Simulation summary

Within r²SCAN, SrNi3B in Imma is found to have a B NQCC (absolute value) of 0.965 MHz and a highest ν_NQR(B) of 0.500 MHz.
Within r²SCAN, CuAgAu4 in Cmmm is found to have a Cu 3d electron count per atom (filled states) of 9.8, a normalized first moment of the occupied Cu 3d projected density of states about EF of -2.33 eV, an Ag 4d electron count per atom (filled states) of 9.8, a normalized first moment of the occupied Ag 4d projected density of states about EF of -4.76 eV, an Au 5d electron count per atom (filled states) of 9.8 and a normalized first moment of the occupied Au 5d projected density of states about EF of -4.36 eV.
Zr5Ge4 in P41212 was studied in r²SCAN, where its Zr 4d electron count per atom (filled states) equals 3.1, its normalized first moment of the occupied Zr 4d projected density of states about EF equals -1.92 eV, its Ge 4s electron count per atom (filled states) equals 1.3, its normalized first moment of the occupied Ge 4s projected density of states about EF equals -8.92 eV, its Ge 4p electron count per atom (filled states) equals 3.0 and its normalized first moment of the occupied Ge 4p projected density of states about EF equals -2.89 eV.
Within r2SCAN+rVV10, YSeI in Pmmn is found to have an Y 4d electron count per atom (filled states) of 1.8, a Se 4p electron count per atom (filled states) of 4.7, an occupied Se 4p band center relative to the valence band maximum of -1.72 eV, an I 5p electron count per atom (filled states) of 5.3 and an occupied I 5p band center relative to the valence band maximum of -1.47 eV.
PbHfGeO5 in C2/c was studied in r2SCAN shifted to the HSE06 gap, where its principal refractive index at 589 nm (8° from a) equals 2.05, its refractive index at 589 nm approximately along c* equals 2.07 and its refractive index for 589 nm light polarised parallel to the b-axis equals 2.10.
Ca2Mg3Pt2Ga in Cm was studied in r²SCAN, where its second-order elastic constant C46 equals 4.7 GPa.
Ba3Sr3Sb2N2 in P63/mmc was studied in r2SCAN+rVV10, where its hull distance equals 12 meV/atom, its E_coh equals 3.91 eV per atom, its ρ_calc equals 5.24 g cm⁻³ and its formation energy with SOC equals -1.139 eV per atom.
Ca2Au3Al4Si2 in Cmmm was studied in r²SCAN, where its imaginary part of the interband dielectric function at 3 eV equals 14 and its imaginary part of the interband dielectric function at 5 eV equals 6.2.
Pd6Cu2Au in Fmmm was studied in r²SCAN, where its real part of the dielectric function at 633 nm equals -13 and its ε2 at 633 nm equals 17.
Within r²SCAN, Fe3Zn4 in I4/mmm is found to have a magnetic polarization J of 1.04 T and a spin polarization at the Fermi level of -16 %.
MnScInS4 in Imma was studied in r²SCAN, where its K/μ equals 2.76, its longitudinal wave velocity equals 5.51 km/s, its transverse wave speed cT equals 2.72 km/s, its Debye sound velocity vD equals 3.06 km/s, its Debye temperature (ΘD) equals 326 K and its κL,min equals 0.78 W/(m K).
Ti4AuSiN2 in P-6m2 was studied in r²SCAN, where its electronic DOS at the Fermi energy equals 0.39 per eV per atom.